Simulation summary

A Br_O center (site 3 of 3) in MgLa2TiO6 in P2_1/c (1 in 24) was studied in ωB97X (remark: doubtful: the run may have ended in a false, metastable or unconverged electronic or spin state), where its calculated widest DOS gap near the Fermi level EF equals 3.547 eV and its calculated occupied-unoccupied gap equals 0.000 eV. A neutral As_i center in AsS in P2_12_12_1 (32-atom cell) was studied in rVV10, where its calculated widest DOS gap near the Fermi level EF equals 0.535 eV and its calculated occupied-unoccupied gap equals 0.233 eV. Experimentally, undoped AsS (realgar, P21/c) has a band gap of 2.5 eV.